## Fe_3 on hydroxylated monoclinic HfO2(-111) (2.3 terminal, 2.3 bridging OH per nm²), unreacted with the surface
DFT (PBEsol) results
remark: the same calculation in r2SCAN+rVV10 missed its lab check; may include a change of the surface itself; rests on an intact structure that is metastable against reacting with the surface
relative energy of the upright or heaped isomer with respect to the flat-lying isomer: 0.68 eV

## CaF2 [Fm-3m], La on Ca's site next to a vacancy of Ca, charge -1, atom: F with 1 La at 2.30 Å and 2 Ca at 2.30 Å, 2.3 Å from the defect
r2SCAN ΔSCF results
remark: such values missed their lab check, which had only other elements
ΔBE(F 1s) vs. defect-free bulk: -0.47 eV
initial-state term of ΔEB(F 1s) (defective minus perfect crystal): -0.31 eV
final-state contribution to the F 1s core-level shift relative to the perfect crystal: -0.16 eV

## clean Cu(110), C atom (in C2H5Zn; bonded to 3 H and C) of the adsorbed product of the step ZnEt2 → ZnEt* + Et*, coverage 0.93 per nm²
r2SCAN ΔSCF on r2SCAN+rVV10 geometries results
remark: not checked against measurements; the product may have lower forms
C 1s CLS (reference: C bonded to 3 H and C in gas-phase Et2Zn, work function φ of the adsorbate-free surface added): -1.64 eV
initial-state part of the C 1s shift (relative to C bonded to 3 H and C in gaseous ZnEt2, after adding the adsorbate-free surface's work function): 0.28 eV
final-state (screening) part of the C 1s shift (relative to C bonded to 3 H and C in gaseous ZnEt2, after adding the adsorbate-free surface's work function): -1.92 eV

## the reactant complex of the gas-phase ligand exchange Sc(acac)3 + AlH3 → ScH(acac)2 + AlH2(acac), singlet; acac: acetylacetonate
ωB97M-V//ωB97X-D3(BJ) results
remark: not checked against measurements
enthalpy relative to the separated reactants at 298 K: -103.8 kJ/mol

## glassy Ta2O5, reaction Ta-O + CH3OH → Ta-OCH3 + H-O of one molecule with one Ta-O bond, at one 2.03 Å bond picked as typical, with the attacked Ta bonded to 6 O, and the leaving O to 3 Ta at angles of 130° and 135° to the bond
transition-state theory on r2SCAN+rVV10 results
remark: not checked against measurements; a learned potential made the glass; other bonds change too; the search is unsure in glasses with a metal; includes the molecule's move from another atom, where it may react more easily; the attacked bond doesn't fully break; no tunnelling or back reaction
decadic logarithm of the rate coefficient in s⁻¹ for a molecule in the site neighbouring the bond at 400 °C: 1.4
decadic logarithm of the rate coefficient in s⁻¹ for a molecule in the site neighbouring the bond at 900 °C: 6.4

## RuCp2 adsorbed on Ru(10-15) precovered with 8.9 NH per nm², 1.69 nm² cell
rev-vdW-DF2 results
q_ads (Bader): -0.04 e
adsorption-induced work function shift Δφ: -0.17 eV
maximum harmonic vibrational wavenumber of the adsorbate: 3147 cm-1

## tetragonal tantalum metal (Ta) [P42/mnm], interstitial S (S_i) diffusion, in the fastest direction, along [001], under 1 bar of S2, as if the solution stayed dilute and no compound formed
RPBE + harmonic transition-state theory on rescaled r2SCAN geometries and vibrations results
remark: not checked against measurements
log10 P (permeability in atoms/m/s, T = 800 °C): 15.7

## rock-salt MgO with 2 Sc in place of Mg and 1 vacant Mg site in a 16 f.u. cell, lowest arrangement found, stress-free, space group Fmm2, pseudocubic axes a ≤ b ≤ c, single domain at 0 K and fixed strain
DFT (PBEsol) results
remark: not checked against measurements; r2SCAN+rVV10 misses the rise in permittivity seen in real (Be,Mg)O films
c-axis relative permittivity between −1 and +1 MV/cm: 12.4
c-axis induced polarization at E = 1 MV/cm: 1.01 μC cm⁻²
c-axis energy storage density (ESD) at 1 MV/cm: 0.51 J/cm³

## the reaction SiH3CH3* → SiH2CH3* + H* on Si-terminated MnP-type RhSi(011) (axes b < a < c) precovered with 4.4 CH2CHCH2 per nm², 1.58 nm² cell
r2SCAN+rVV10//rev-vdW-DF2 results
remark: the same calculation in rev-vdW-DF2 missed its lab check on clean surfaces' barriers; the barrier may be too high, as the path starts above the reactants' lowest state; the saddle is mainly another motion than the bond's breaking
activation energy (Ea) relative to the adsorbed reactant state: 0.61 eV
reverse barrier referenced to the products adsorbed separately: 1.31 eV
ETS relative to the gas-phase reactant: 0.30 eV

## clean GaAs(110), surface As atom (bonded to 3 Ga, and to B of the adsorbate; 0.2 Å below the adsorbate-free surface's top heavy atom) beside intact adsorbed BF3, coverage 0.74 per nm²
r2SCAN on r2SCAN+rVV10 geometries results
ground-state partial charge on As from Bader analysis: -0.68 e
Bader charge on core-ionised As, counting the hole's positive charge: -0.74 e

## (Li, Hf) co-doped layered hexagonal AlN with 2.08% Li and 4.17% Hf on the cation sites, layers held flat, stress-free, one quasi-random Al45Hf2LiN48 cell
DFT-LDA results
remark: not checked against measurements
a-axis length: 3.298 Å
c lattice parameter: 4.134 Å

## non-crystalline In–Ga–Zn oxide with [In]:[Ga]:[Zn] = 1:3:6, O atom (bonded to 1 Ga and 3 Zn; 3.73 Å from the defect) at an O vacancy (charge +2; the missing O was bonded to 1 Ga and 3 Zn; nearest metals Zn at 2.2 Å, Ga at 2.3 Å, Zn at 2.5 Å, Zn at 2.6 Å and Ga at 3.1 Å)
r2SCAN meta-GGA results
remark: not checked against measurements; a learned potential made the glass; includes a lasting rearrangement of the glass; without the cell's charged background, about 0.2 eV higher per unit of positive charge; with the core hole its sign may differ
initial-state O 1s core-level shift (CLS) from the mean O binding energy in the defect-free film: 0.44 eV
O 1s binding energy shift in the initial-state approximation, relative to the same atom without the defect: 0.06 eV

## zincite (zinc(II) oxide), Cr at the Zn position (Cr_Zn), charge +1, spin 3/2, about Cs symmetry, nucleus: O with 1 Cr at 1.88 Å and 3 Zn at 2.03 to 2.05 Å, 1.88 Å from the atom with the most spin
r2SCAN on HSE06 geometries results
¹⁷O quadrupole coupling constant: -1.46 MHz
net unpaired spin inside the atomic Voronoi polyhedron: 0.041 electrons

## amorphous oxide of In and Zn in the atomic ratio 1:3, O atom (bonded to 1 In and 2 Zn; to 1 In and 3 Zn without the defect; 3.06 Å from the defect) at an O vacancy with one H 3.0 Å away (charge -1; as H on metal; the missing O was bonded to 1 In and 3 Zn; the metals nearest to the vacant site are Zn at 1.4 Å, Zn at 1.5 Å, In at 2.1 Å, Zn at 2.5 Å and Zn at 3.2 Å)
HSE06 on r2SCAN geometries results
remark: such values missed their lab check; a learned potential made the glass; it may ionize in a larger cell; metals trap two of the electrons, and in HSE06 such forms are almost never as stable as charge +1
¹⁷O QCC (C_Q): 3.67 MHz

## MgO [Fm-3m], Sc on Mg's site next to a vacancy of O, charge 0, spin 1/2, about C2v symmetry, nucleus: O with 5 Mg at 2.03 to 2.14 Å and 1 Sc at 2.21 Å, 2.21 Å from the atom with the most spin, mean of 2 alike
DD-PBE0 on HSE06 geometries results
¹⁷O Fermi contact term: -7.72 MHz
A_dip(¹⁷O) (A∥ = A_iso + 2A_dip): -5.54 MHz
¹⁷O quadrupole coupling constant: -0.75 MHz
net unpaired spin inside the atomic Voronoi polyhedron: 0.045 electrons

## clean Ir(111), band of the symmetric Mo-O stretch of O bonded to Ir and Mo (one mode per cell) at the reacting site before the step MoO2Cl* → MoO2* + Cl* (earlier: MoO2Cl2 dissociates at its bond to Cl), 1.0 nm² cell
rev-vdW-DF2 results
bond length averaged over the stretching bonds: 1.779 Å

## amorphous oxide of In and Ga in the atomic ratio 2:1, Ga atom (bonded to 4 O at 1.82 to 1.91 Å), defect-free, quenched sample 8
r2SCAN meta-GGA results
remark: such values missed their lab check; a learned potential made the glass
⁷¹Ga C_Q: 17.3 MHz
asymmetry ηQ of the quadrupole coupling tensor: 0.82

## wurtzite gallium(III) nitride, Mn–vacancy defect pair (Mn_Ga–V_Ga), charge 0, spin 5/2, about Cs symmetry, nucleus: N with 3 Ga at 1.92 to 1.93 Å, 3.86 Å from the atom with the most spin, mean of 2 alike
r2SCAN on HSE06 geometries results
remark: may be spin-contaminated
¹⁴N NQCC: 3.65 MHz
net unpaired spin inside the atomic Voronoi polyhedron: 0.779 electrons

## tetragonal Ta4N5 [I4/m], interstitial Ir (Ir_i) diffusion
r2SCAN meta-GGA results
q_Bader(Ir) at the transition state: -0.16 e
transition-state iridium magnetic moment: 0 Bohr magnetons
transition-state relaxation volume: 22.1 Å^3
d_min(Ir-N) at the TS: 1.92 Å
d_min(Ir-Ta) at the TS: 2.43 Å

## SiH3SiHSiH3 adsorbed on Si-terminated tetragonal MoSi2(112) precovered with 1.8 C6H6 per nm², 1.65 nm² cell
rev-vdW-DF2 results
remark: this method missed its lab check on clean surfaces
formation energy relative to SiH4(g) and H2(g): -0.95 eV

## 1T-hafnium disulphide [P-3m1], Pt interstitial defect (Pt_i)
r2SCAN+rVV10 results
dNN(Pt–S) at q = +4: 2.43 Å
dNN(Pt–S) at q = +3: 2.43 Å
dNN(Pt–S) at q = 0: 2.35 Å

## Hf segregant at the Ta-terminated Mo(110)/WC-type TaN(0001) coincidence interface, one solute atom per 1.05 nm², matched at 15:14 surface cells, rotated by 0.4°, TaN strained by 1.4% and -0.7%
r2SCAN meta-GGA results
remark: not checked against measurements; an idealized interface, with no sites tried inside the TaN
solute segregation energy to the lowest-energy site from a substitutional site in bulk Mo (negative if bound): 0.09 eV

## a Ga vacancy near the interface of pseudomorphic Al0.5Ga0.5N on GaN(0001), 6.2 Å into the GaN from interface 1, the Ga face, (0001), of GaN against Al0.5Ga0.5N, at a site bonded to 4 N
HISS results
remark: one site in one model; a metastable level in HSE06; the defect moves or rebonds away from this site; the same calculation in HSE06 missed its lab check
Et − Ev (+3/+2), GaN: 1.38 eV

## reaction Si3H8* → SiH3SiHSiH3* + H* on Si-terminated IrSi(011) (axes b < a < c) precovered with 2.5 CH2CHCH2 per nm², 1.57 nm² cell
harmonic transition-state theory on rev-vdW-DF2 results
remark: this method missed its lab check on clean surfaces' barriers; the layer rearranges into a higher form than its reference, and a lower one may exist
log10 of the reactive sticking coefficient at 300 °C, neglecting site blocking by the layer: -8.3

## ligand redistribution W(CH3)F5(g) + Al(CH3)3(g) → W(CH3)2F4(g) + Al(CH3)2F(g)
r2SCAN-D4//ωB97X-D3(BJ) (ωB97X-V for some structures) results
remark: not checked against measurements
enthalpy of the singlet transition state for step 2 of 2 relative to the separated reactants at 298 K: -84.3 kJ/mol

## HfSiO4 [I41/amd], Y on Hf's site next to interstitial H, charge +1, spin 1/2, about C1 symmetry, nucleus: Si with 4 O at 1.60 to 1.68 Å, 1.68 Å from the atom with the most spin
HSE06 hybrid DFT results
net unpaired spin inside the atomic Voronoi polyhedron: -0.009 electrons
integrated s spin density inside the atomic PAW sphere: -0.003 electrons
p-orbital spin population in the atom's PAW sphere: -0.007 electrons
integrated d spin density inside the atomic PAW sphere: -0.002 electrons

## polar orthorhombic (Pca21) Hf0.5Zr0.5O2 with Ce on 12.5% of the cation sites, (001) film at +2% biaxial strain, one quasi-random Hf14Zr14Ce4O64 cell, uniform polarization reversal through the tetragonal structure
r2SCAN+rVV10 results
remark: not checked against measurements
total energy change on polarization reversal with the dopant configuration frozen: 2.7 meV per formula unit
spontaneous polarisation along c, taken as half the switched charge: 41.3 μC cm⁻²

## β-Si3N4(0001) with 6.0 OH and 6.0 NH per nm², band of the rock of CH3 bonded to Si (mixed with the torsion of OH bonded to Si; the 3rd highest in wavenumber of 3 such; 3 modes per cell) at the reacting site after the step O-H* + SiMe3(NMe2) → O-SiMe3* + HNMe2, 1.5 nm² cell
rev-vdW-DF2 results
remark: not checked against measurements; the product may have lower forms; less sure, as it couples to atoms that were held
infrared band strength per cell for out-of-plane polarisation: 6.4 km/mol

## non-crystalline In–Ga–Zn oxide with [In]:[Ga]:[Zn] = 1:2:1, O atom (bonded to 2 In and 2 Zn; 3.09 Å from the defect) at interstitial H (charge -1; as a hydroxyl; nearest metals Zn at 2.5 Å, Zn at 2.5 Å, Ga at 2.6 Å, Ga at 2.6 Å and Ga at 2.9 Å)
LAK on r2SCAN geometries results
remark: such values missed their lab check; a learned potential made the glass; metals trap two of the electrons, and in HSE06 such forms are almost never as stable as charge +1; includes a lasting rearrangement of the glass
¹⁷O QCC (C_Q): 3.36 MHz

## amorphous In-Ga-Zn oxide (In:Ga:Zn = 3:2:1), H atom (of a hydroxyl; nearest O at 0.992 and 1.71 Å; its O has In at 2.17 Å (which has 6 O), In at 2.19 Å (6 O), In at 2.34 Å (5 O)) at interstitial H (charge -1; as a hydroxyl; nearest metals In at 2.5 Å, In at 2.6 Å, Ga at 2.6 Å, In at 2.6 Å and In at 2.8 Å)
HSE06 on r2SCAN geometries results
remark: such values missed their lab check, which had only other elements; a learned potential made the glass; it may ionize in a larger cell; metals trap two of the electrons, and in HSE06 such forms are almost never as stable as charge +1
C_Q (e²qQ/h) of ²H: 0.208 MHz
asymmetry ηQ of the quadrupole coupling tensor: 0.05

## amorphous In-Ga-Zn oxide (In:Ga:Zn = 2:1:2), O atom (bonded to 2 Ga and 1 Zn; to 2 Ga and 2 Zn without the defect; 3.29 Å from the defect) at an O vacancy (charge 0; the missing O was bonded to 1 In and 3 Zn; nearest metals Zn at 1.5 Å, In at 1.9 Å, Zn at 2.3 Å, Zn at 2.5 Å and Zn at 3.7 Å)
HSE06 on r2SCAN geometries results
remark: such values missed their lab check; a learned potential made the glass
¹⁷O QCC (C_Q): 4.50 MHz

## reaction Al(CH3)2Cl* → Al(CH3)2* + Cl* on Al-terminated RuAl(100) precovered with 2.5 Me-amd per nm², 1.61 nm² cell, Me-amd: N,N'-dimethylacetamidinate
r2SCAN+rVV10//rev-vdW-DF2 results
remark: the same calculation in rev-vdW-DF2 missed its lab check on clean surfaces' barriers; the saddle has no imaginary mode on a rigid slab; the layer rearranges into a higher form than its reference, and a lower one may exist; any barrier to entering the layer is left out
ETS relative to the gas-phase reactant: -1.18 eV